Simulation summary

We ran DFT (r2SCAN) on Y₈P₃OS₄ in R-3m, No. 166 and found that its imaginary part of the interband dielectric function at 0.5 eV is 39, its imaginary part of the interband dielectric function at 0.75 eV is 9.8, its imaginary part of the interband dielectric function at 1 eV is 7.8, its imaginary part of the interband dielectric function at 1.25 eV is 4.9, its imaginary part of the interband dielectric function at 1.5 eV is 3.1 and its imaginary part of the interband dielectric function at 2 eV is 1.6.

We ran DFT (r2SCAN) on BiSn₃Zn₄Ba₂ in P-4m2, No. 115 and found that its imaginary part of the interband dielectric function at 3 eV is 16 and its imaginary part of the interband dielectric function at 5 eV is 5.9.

We ran DFT (r2SCAN) on InAgAu₂ in Fm-3m, No. 225 and found that its imaginary part of the interband dielectric function at 0.5 eV is 82, its imaginary part of the interband dielectric function at 0.75 eV is 32, its imaginary part of the interband dielectric function at 1 eV is 11, its imaginary part of the interband dielectric function at 1.25 eV is 7.2, its imaginary part of the interband dielectric function at 1.5 eV is 6.9 and its imaginary part of the interband dielectric function at 2 eV is 15.

We ran DFT (r2SCAN) on ZnZr₄P in P4/mcc, No. 124 and found that its imaginary part of the interband dielectric function at 3 eV is 12 and its imaginary part of the interband dielectric function at 5 eV is 8.7.

We ran DFT (r2SCAN) on Pt₈Ti₂Si in Immm, No. 71 and found that its imaginary part of the interband dielectric function at 0.5 eV is 32, its imaginary part of the interband dielectric function at 0.75 eV is 33, its imaginary part of the interband dielectric function at 1 eV is 40, its imaginary part of the interband dielectric function at 1.25 eV is 36, its imaginary part of the interband dielectric function at 1.5 eV is 41 and its imaginary part of the interband dielectric function at 2 eV is 31.

When Al₂Ni₈As in Immm, No. 71 is calculated with DFT (r2SCAN), the imaginary part of the interband dielectric function at 3 eV is 9.3 and the imaginary part of the interband dielectric function at 5 eV is 7.4.

We ran DFT (r2SCAN) on Sn₅Pd₄Mg in C2/m, No. 12 and found that its imaginary part of the interband dielectric function at 3 eV is 10 and its imaginary part of the interband dielectric function at 5 eV is 8.1.

We ran r²SCAN+rVV10 on SnLa₃O in C2/m, No. 12 and found that its imaginary part of the interband dielectric function at 0.5 eV is 48, its imaginary part of the interband dielectric function at 0.75 eV is 32, its imaginary part of the interband dielectric function at 1 eV is 21, its imaginary part of the interband dielectric function at 1.25 eV is 19, its imaginary part of the interband dielectric function at 1.5 eV is 15 and its imaginary part of the interband dielectric function at 2 eV is 12.

When Ru₅TaY₂Si₂ in P4/mbm, No. 127 is calculated with DFT (r2SCAN), the imaginary part of the interband dielectric function at 0.5 eV is 26, the imaginary part of the interband dielectric function at 0.75 eV is 14, the imaginary part of the interband dielectric function at 1 eV is 14, the imaginary part of the interband dielectric function at 1.25 eV is 21, the imaginary part of the interband dielectric function at 1.5 eV is 19 and the imaginary part of the interband dielectric function at 2 eV is 17.

When AuPtSr₂N in P4/mmm, No. 123 is calculated with DFT (r2SCAN), the imaginary part of the interband dielectric function at 3 eV is 6.0 and the imaginary part of the interband dielectric function at 5 eV is 4.1.

We ran DFT (r2SCAN) on La2MgAl in Imm2 and found that its imaginary part of the interband dielectric function at 3 eV is 11 and its imaginary part of the interband dielectric function at 5 eV is 5.5.

When Pd₂CuSe₂ in Ibam, No. 72 is calculated with DFT (r2SCAN), the imaginary part of the interband dielectric function at 0.5 eV is 64, the imaginary part of the interband dielectric function at 0.75 eV is 55, the imaginary part of the interband dielectric function at 1 eV is 39, the imaginary part of the interband dielectric function at 1.25 eV is 26, the imaginary part of the interband dielectric function at 1.5 eV is 17 and the imaginary part of the interband dielectric function at 2 eV is 11.

We ran DFT (r2SCAN) on Zn₅AgY₂ in Cmcm, No. 63 and found that its imaginary part of the interband dielectric function at 3 eV is 7.5 and its imaginary part of the interband dielectric function at 5 eV is 6.8.

When La₈Ge₃Te₄S in R-3m, No. 166 is calculated with r²SCAN+rVV10, the imaginary part of the interband dielectric function at 3 eV is 7.9 and the imaginary part of the interband dielectric function at 5 eV is 8.7.

We ran DFT (r2SCAN) on Ni5RhPt4 in P4/mmm and found that its imaginary part of the interband dielectric function at 3 eV is 12 and its imaginary part of the interband dielectric function at 5 eV is 5.1.

When AgIr₃Sc₄ in P4/mmm, No. 123 is calculated with DFT (r2SCAN), the imaginary part of the interband dielectric function at 3 eV is 7.9 and the imaginary part of the interband dielectric function at 5 eV is 15.

When GaPt₂ScLa in I-4m2, No. 119 is calculated with DFT (r2SCAN), the imaginary part of the interband dielectric function at 0.5 eV is 60, the imaginary part of the interband dielectric function at 0.75 eV is 44, the imaginary part of the interband dielectric function at 1 eV is 51, the imaginary part of the interband dielectric function at 1.25 eV is 22, the imaginary part of the interband dielectric function at 1.5 eV is 19 and the imaginary part of the interband dielectric function at 2 eV is 14.

When YSc2In in P4/mmm is calculated with DFT (r2SCAN), the imaginary part of the interband dielectric function at 0.5 eV is 53, the imaginary part of the interband dielectric function at 0.75 eV is 36, the imaginary part of the interband dielectric function at 1 eV is 31, the imaginary part of the interband dielectric function at 1.25 eV is 32, the imaginary part of the interband dielectric function at 1.5 eV is 26 and the imaginary part of the interband dielectric function at 2 eV is 13.

When MgSr₂GeN in P4/mmm, No. 123 is calculated with DFT (r2SCAN), the imaginary part of the interband dielectric function at 0.5 eV is 12, the imaginary part of the interband dielectric function at 0.75 eV is 10, the imaginary part of the interband dielectric function at 1 eV is 7.4, the imaginary part of the interband dielectric function at 1.25 eV is 3.8, the imaginary part of the interband dielectric function at 1.5 eV is 3.3 and the imaginary part of the interband dielectric function at 2 eV is 6.5.

When LaSbTe in Pnma, No. 62 is calculated with r²SCAN+rVV10, the imaginary part of the interband dielectric function at 0.5 eV is 44, the imaginary part of the interband dielectric function at 0.75 eV is 33, the imaginary part of the interband dielectric function at 1 eV is 29, the imaginary part of the interband dielectric function at 1.25 eV is 24, the imaginary part of the interband dielectric function at 1.5 eV is 14 and the imaginary part of the interband dielectric function at 2 eV is 7.0.

We ran DFT (r2SCAN) on BaNi4Sb12 in Im-3 and found that its imaginary part of the interband dielectric function at 0.5 eV is 66, its imaginary part of the interband dielectric function at 0.75 eV is 36, its imaginary part of the interband dielectric function at 1 eV is 27, its imaginary part of the interband dielectric function at 1.25 eV is 36, its imaginary part of the interband dielectric function at 1.5 eV is 30 and its imaginary part of the interband dielectric function at 2 eV is 24.

When Ir₂NiMo in I4/mmm, No. 139 is calculated with DFT (r2SCAN), the imaginary part of the interband dielectric function at 0.5 eV is 102, the imaginary part of the interband dielectric function at 0.75 eV is 69, the imaginary part of the interband dielectric function at 1 eV is 47, the imaginary part of the interband dielectric function at 1.25 eV is 35, the imaginary part of the interband dielectric function at 1.5 eV is 35 and the imaginary part of the interband dielectric function at 2 eV is 36.

When Pd4CuTe in Cmcm is calculated with DFT (r2SCAN), the imaginary part of the interband dielectric function at 0.5 eV is 83, the imaginary part of the interband dielectric function at 0.75 eV is 63, the imaginary part of the interband dielectric function at 1 eV is 47, the imaginary part of the interband dielectric function at 1.25 eV is 39, the imaginary part of the interband dielectric function at 1.5 eV is 28 and the imaginary part of the interband dielectric function at 2 eV is 21.

When La2ScP3 in P-3m1 is calculated with DFT (r2SCAN), the imaginary part of the interband dielectric function at 0.5 eV is 3.5, the imaginary part of the interband dielectric function at 0.75 eV is 10, the imaginary part of the interband dielectric function at 1 eV is 11, the imaginary part of the interband dielectric function at 1.25 eV is 9.9, the imaginary part of the interband dielectric function at 1.5 eV is 10 and the imaginary part of the interband dielectric function at 2 eV is 9.5.